Computed values

1. HgRb2I2Cl2 (P2_1/m, #11): hybrid DFT (HSE06) calculated band gap E_g 3.39 eV
2. ZnMgGeSeBrCl3 (P3m1, #156): HSEsol total magnetic moment per atom 0.00 μ_B/atom